DFT results

tungsten in Im-3m, exchange of a solute Mn atom with a neighboring W vacancy, jump distance 2.74 Å, fractional displacement (0.5, 0.5, 0.5) by PBEsol + a wind-force scattering model (remark: the same calculation in r2SCAN missed its lab check; its sign is often wrong in transition metals) → wind effective valence times resistivity, K, with the current parallel to the atomic jump (negative sign for a wind force along the electron flow) -116 uOhm cm
aluminum in Fm-3m, exchange of a solute Si atom with a neighboring Al vacancy, jump distance 2.83 Å, fractional displacement (0, 0.5, 0.5) by LAK + a wind-force scattering model (remark: the same calculation in r2SCAN missed its lab check) → wind effective valence times resistivity, K, with the current parallel to the atomic jump (negative sign for a wind force along the electron flow) -290 uOhm cm
ruthenium in P6_3/mmc, exchange of a solute Zr atom with a neighboring Ru vacancy, jump distance 2.64 Å, fractional displacement (0.33, 0.67, 0.5) by RPBE + a wind-force scattering model (remark: the same calculation in r2SCAN missed its lab check; its sign is often wrong in transition metals) → wind effective valence times resistivity, K, with the current parallel to the atomic jump (negative sign for a wind force along the electron flow) 79 uOhm cm
gold in Fm-3m, exchange of a solute Mn atom with a neighboring Au vacancy, jump distance 2.92 Å, fractional displacement (0, 0.5, 0.5) by PBEsol + a wind-force scattering model (remark: the same calculation in r2SCAN missed its lab check; the calculated sign isn't robust) → wind effective valence times resistivity, K, with the current parallel to the atomic jump (negative sign for a wind force along the electron flow) -25 uOhm cm
Ni2Al3 in P-3m1, jump of one host Al atom into a neighboring Al vacancy, 2.88 Å jump with fractional vector 0.33, 0.67, -0.35, from the 1a Al site to the 2d Al site by PBEsol + a wind-force scattering model (remark: the same calculation in r2SCAN missed its lab check; its sign is often wrong in transition metals) → wind effective valence times resistivity, K, with the current parallel to the atomic jump (negative sign for a wind force along the electron flow) -83 uOhm cm
Ag in Fm-3m, jump of one solute Ti atom into a neighboring Ag vacancy, 2.9 Å jump with fractional vector 0, 0.5, 0.5 by RPBE + a wind-force scattering model (remark: the same calculation in r2SCAN missed its lab check; the functionals differ widely; not relaxed in its magnetic state) → wind effective valence times resistivity, K, with the current parallel to the atomic jump (negative sign for a wind force along the electron flow) -631 uOhm cm
molybdenum in Im-3m, exchange of a solute Pd atom with a neighboring Mo vacancy, jump distance 2.73 Å, fractional displacement (0.5, 0.5, 0.5) by LAK + a wind-force scattering model (remark: the same calculation in r2SCAN missed its lab check; its sign is often wrong in transition metals) → wind effective valence times resistivity, K, with the current parallel to the atomic jump (negative sign for a wind force along the electron flow) -164 uOhm cm
Al2Ti in Cmmm, vacancy-mediated Al self-diffusion jump, 2b-to-4j atomic jump on the aluminum sublattice, length 2.88 Å, vector (0, -0.17, 0.5) in units of the cell vectors, axes chosen so that a < b by r2SCAN + a wind-force scattering model (remark: this method missed its lab check; the scattering model may not suit this case; its sign is often wrong in transition metals) → wind effective valence times resistivity, K, with the current parallel to the atomic jump (negative sign for a wind force along the electron flow) -53 uOhm cm, electron-wind coefficient K = Z*_wind ρ for current along b (negative for a push along the electron flow) -101 uOhm cm, electron-wind coefficient K = Z*_wind ρ for current along c (negative for a push along the electron flow) -2 uOhm cm
Al3Ir in P6_3/mmc, vacancy-mediated Al self-diffusion jump, 2b → 4f atomic jump on the aluminum sublattice, length 2.8 Å, vector (0.67, 0.33, -0.17) in units of the cell vectors by LAK + a wind-force scattering model (remark: the same calculation in r2SCAN missed its lab check; the lattice has imaginary phonons in one or more functionals; its sign is often wrong in transition metals; the jump passes through an intermediate minimum) → wind effective valence times resistivity, K, with the current parallel to the atomic jump (negative sign for a wind force along the electron flow) -98 uOhm cm
tantalum in Im-3m, exchange of a solute Zr atom with a neighboring Ta vacancy, jump distance 2.86 Å, fractional displacement (0.5, 0.5, 0.5) by r2SCAN + a wind-force scattering model (remark: this method missed its lab check; its sign is often wrong in transition metals) → wind effective valence times resistivity, K, with the current parallel to the atomic jump (negative sign for a wind force along the electron flow) 88 uOhm cm
copper in Fm-3m, exchange of a solute Ga atom with a neighboring Cu vacancy, jump distance 2.53 Å, fractional displacement (0, 0.5, 0.5) by r2SCAN + a wind-force scattering model (remark: this method missed its lab check) → wind effective valence times resistivity, K, with the current parallel to the atomic jump (negative sign for a wind force along the electron flow) -166 uOhm cm
Nb in Im-3m, jump of one solute Mn atom into a neighboring Nb vacancy, 2.86 Å jump with fractional vector 0.5, 0.5, 0.5 by RPBE + a wind-force scattering model (remark: the same calculation in r2SCAN missed its lab check; its sign is often wrong in transition metals) → wind effective valence times resistivity, K, with the current parallel to the atomic jump (negative sign for a wind force along the electron flow) 46 uOhm cm
ditantalum silicide in I4/mcm, vacancy-mediated Ta self-diffusion jump, jump distance 2.94 Å, fractional displacement (-0.17, 0.17, 0.5) by r2SCAN + a wind-force scattering model (remark: this method missed its lab check; the calculated sign isn't robust; its sign is often wrong in transition metals) → wind effective valence times resistivity, K, with the current parallel to the atomic jump (negative sign for a wind force along the electron flow) 18 uOhm cm, electron-wind coefficient K = Z*_wind ρ for current along c (negative for a push along the electron flow) -5 uOhm cm, wind-force coefficient K, product of the wind effective valence and the resistivity, with current normal to the c axis (negative = pushed with the electron flow) 84 uOhm cm
iridium monosilicide in Pnma, vacancy-mediated Ir self-diffusion jump, jump distance 3.04 Å, fractional displacement (0, -0.5, -0.41) by PBEsol + a wind-force scattering model (remark: the same calculation in r2SCAN missed its lab check; the crystal distorts easily, so it may depend on the cell; may depend on the cell's size; its sign is often wrong in transition metals) → wind effective valence times resistivity, K, with the current parallel to the atomic jump (negative sign for a wind force along the electron flow) 201 uOhm cm